formula & case & theory & remark & result \\
\hline
NiCl₂ at Ni-terminated Ni₂Si(100) (δ phase, b < a < c axis convention) precovered by 11.5 H per nm² & supercell area of 1.05 nm² & rev-vdW-DF2 & - & net Bader charge on the adsorbate -0.56 e; work function change on adsorption 0.30 eV; highest harmonic wavenumber of the adsorbate 352 cm-1 \\
CH3 adsorbed on Ru/Si-terminated CsCl-type RuSi(110) precovered with 14.4 Si per nm² & 0.97 nm² cell & rev-vdW-DF2 & the surface itself rearranges; the layer rearranges into a higher form than its reference, and a lower one may exist & net Bader charge on the adsorbate -0.64 e; work function change on adsorption -0.13 eV; highest harmonic wavenumber of the adsorbate 3019 cm-1 \\
Ru(chd) adsorbed on Ru(10-15) precovered with 11.8 O per nm² & 1.35 nm² cell, chd: 1,3-cyclohexadiene & rev-vdW-DF2 & the layer rearranges into a higher form than its reference, and a lower one may exist; the search may have missed a lower arrangement of the layer & net Bader charge on the adsorbate 0.67 e; work function change on adsorption -1.14 eV; highest harmonic wavenumber of the adsorbate 3103 cm-1 \\
Mo(CH3C(O)CHC(CH2)O)(acac) adsorbed on Mo(111) & acac: acetylacetonate & rev-vdW-DF2 & - & net Bader charge on the adsorbate -2.30 e; work function change on adsorption (one adsorbate per 1.55 nm²) -0.32 eV; highest harmonic wavenumber of the adsorbate 3024 cm-1 \\
Pt(111) with adsorbed TaCl₅ and no other surface species or termination layer & not dissociated, surface concentration 0.94E14 cm-2 & r²SCAN+rVV10 & - & net Bader charge on the adsorbate 0.01 e; work function change on adsorption -0.01 eV \\
Hf(MeCp) adsorbed on Si-terminated HfSi(210) (axes b < c < a) & - & rev-vdW-DF2 & - & net Bader charge on the adsorbate 0.55 e; work function change on adsorption (one adsorbate per 1.07 nm²) -0.72 eV; highest harmonic wavenumber of the adsorbate 3144 cm-1 \\
AlI₃(ads) on Al₃Ta(110) (Al-term., 8.6 CH₃/nm² preadsorbed) & supercell area of 1.4 nm² & rev-vdW-DF2 & the layer has a lower arrangement that the search missed & net Bader charge on the adsorbate 0.03 e; work function change on adsorption 0.94 eV; highest harmonic wavenumber of the adsorbate 364 cm-1 \\
SiH₃Cl adsorbed on Si-terminated IrSi(011) (axes b < a < c) precovered with 10.2 F per nm² & supercell area of 1.57 nm² & rev-vdW-DF2 & the surface itself rearranges; the layer rearranges into a lower form than its reference; an adsorbed state may be short-lived; it may split as it lands; the layer has a lower arrangement that the search missed; the search may have missed a lower arrangement of the layer; may include a further rebuilding of the surface & net Bader charge on the adsorbate 0.18 e; work function change on adsorption -0.38 eV; highest harmonic wavenumber of the adsorbate 2240 cm-1 \\